Simulation summary

Task: estimate the mBJ result for delafossite AlAgO2 [R-3m] (remark: doubtful).
Answer: hole mass (harmonic mean over directions) 1.211 m_e

Q: What does HLE17 give for Ir2TaYSb2 [Pmn2_1] (remark: doubtful: the result may have an error that comes from the set-up or the analysis)?
A: The hole mass (harmonic mean over directions) is 0.474 m_e.

Q: What does PBEsol give for ordered Al0.5Ga0.5N [P3m1] ((3+3) SL)?
A: The hole mass (harmonic mean over directions) is 0.666 m_e, the shear modulus (Hill average) is 113.4 GPa, the Young's modulus (Hill average) is 285.1 GPa, the Poisson's ratio (Hill average) is 0.257, the Vickers hardness (empirical estimate) is 17.12 GPa and the longitudinal speed of sound in a polycrystal is 8.551 km/s.

Task: estimate the r2SCAN result for BaSrCa4SeTe5 [C2/m] (2 + 2 superlattice).
Answer: hole mass (harmonic mean over directions) 0.391 m_e

Q: What does PBEsol give for V2KCsN4 [F-43m] (remark: doubtful)?
A: The hole mass (harmonic mean over directions) is 0.253 m_e.

Task: estimate the r2SCAN result for AgCuY2Sr2SeSTe4 [Amm2] ((1+1) SL).
Answer: hole mass (harmonic mean over directions) 0.382 m_e

Q: What does mBJ give for B2AsP [P-4m2] ((4+4) SL)?
A: The hole mass (harmonic mean over directions) is 0.336 m_e and the median energy of the optical transitions is 6.491 eV.

Task: estimate the r2SCAN result for Sc2AlGaN4 [Pm] (1 + 1 superlattice).
Answer: hole mass (harmonic mean over directions) 1.549 m_e, shear modulus (Hill average) 55.73 GPa, Young's modulus (Hill average) 150.0 GPa, highest zone-centre vibration of the computed cell 713.9 cm⁻¹, median energy of the optical transitions 6.734 eV and Poisson's ratio (Hill average) 0.346

Q: What does mTASK give for NbBiO4 [P2/c]?
A: The hole mass (harmonic mean over directions) is 0.879 m_e.

Q: What does HSE06 give for Cu2AlGaO4 [P2/c] (2 + 2 superlattice) (remark: doubtful)?
A: The hole mass (harmonic mean over directions) is 2.294 m_e.

Q: What does PBEsol give for Fe4Ti2SiGe [P4/mmm] (1 + 1 superlattice) (remark: doubtful: the gap is so narrow that the bands may be inverted)?
A: The hole mass (harmonic mean over directions) is 0.294 m_e.

Task: estimate the r2SCAN result for Ca2MoSeO8 [P2/c] (2 + 2 superlattice).
Answer: hole mass (harmonic mean over directions) 2.336 m_e

Task: estimate the optB88-vdW result for K6OSe2 [P-3m1].
Answer: hole mass (harmonic mean over directions) 1.353 m_e

Q: What does TASK give for In3P2As [I-4m2]?
A: The hole mass (harmonic mean over directions) is 0.175 m_e.

Q: What does BEEF-vdW give for MgSrBa2Se4 [P2/m]?
A: The hole mass (harmonic mean over directions) is 0.458 m_e.

Q: What does PBEsol give for CuLiSrO2 [Imma] ((1+1) SL)?
A: The hole mass (harmonic mean over directions) is 0.794 m_e.

Q: What does MS-PBEl give for CdAgRbSe2 [I-4m2] (remark: doubtful)?
A: The hole mass (harmonic mean over directions) is 1.379 m_e.

Q: What does LDA give for KRbH2S2O6 [P-1] ((2+2) SL) (remark: doubtful)?
A: The hole mass (harmonic mean over directions) is 5.629 m_e.

Q: What does PBEsol give for LaRbS2 [R-3m]?
A: The hole mass (harmonic mean over directions) is 0.754 m_e.

Task: estimate the r2SCAN+D3(BJ) result for PNCl2 [Cmc2_1].
Answer: hole mass (harmonic mean over directions) 2.660 m_e

Q: What does LAK give for Rb2Pb2AsBi [P3m1]?
A: The hole mass (harmonic mean over directions) is 0.490 m_e and the median energy of the optical transitions is 2.325 eV.

Task: estimate the HSE06 result for Ga2ZnSe4 [P-42m] (remark: doubtful).
Answer: hole mass (harmonic mean over directions) 0.402 m_e

Q: What does r2SCAN give for GeSeS [Pmmn] ((4+4) SL) (remark: doubtful)?
A: The hole mass (harmonic mean over directions) is 0.768 m_e.

Task: estimate the r2SCAN result for Ir4Ta2ScYSb4 [Pm] ((1+1) SL) (remark: doubtful: the result may have an error that comes from the set-up or the analysis).
Answer: hole mass (harmonic mean over directions) 0.680 m_e